Crystal  Symmetry  System  Method  Remark  Isotropic ²⁹Si hyperfine coupling a [MHz]  Axial ²⁹Si hyperfine coupling b (A∥ = a + 2b) [MHz]
3C-SiC  F-43m  Sc on Si's site, 3C polytype, charge 0, spin 1/2, about C3v symmetry, nucleus: Si with 4 C at 1.88 Å, 4.53 Å from the atom with the most spin, mean of 3 alike  r2SCAN on HSE06 geometries  the isotropic part lacks core polarization  -3.91  -1.77